Crystal; Symmetry; Case; Method; Formation energy E_f [eV]
Th2Ir2O7; #227; neutral vacant O site (Va_O), O-rich growth conditions; DFT (r2SCAN); 4.2
PdSn2; #221; neutral vacant Pd site (Va_Pd), Pd-rich growth conditions; DFT (r2SCAN); 0.7
Ca2Hg2N; #166; neutral vacant N site (Va_N), N-rich growth conditions; r2SCAN+rVV10; 2.6
Y2Sn3S6; #12; neutral vacant S site (Va_S), S-rich growth conditions; HSE06+D3; 3.4
SrLaScZrO6; #7; neutral vacant O site (Va_O), O-rich growth conditions; DFT (r2SCAN); 6.9
SrNd2Os3Si9; Fmm2; neutral Nd vacancy, Nd-rich; DFT (r2SCAN); 5.3
Li2ThN2; #164; neutral vacant N site (Va_N), N-rich growth conditions; r2SCAN+D4; 4.5
Ba2FeS4; #2; neutral vacant S site (Va_S), S-rich growth conditions; r2SCAN+rVV10; 1.1
Li3CuMgBeAl4Se2S8; #1; neutral vacant Al site (Va_Al), Al-rich growth conditions; DFT (r2SCAN); 4.1
Li8Hf7N12; #12; neutral vacant N site (Va_N), N-rich growth conditions; DFT (LDA); 3.6
W(AsO3)(AsO4); #143; neutral vacant O site (Va_O), O-rich growth conditions; r2SCAN+U; 1.3
Pb3InRu4O14; #5; neutral vacant O site (Va_O), O-rich growth conditions; DFT (r2SCAN); 1.3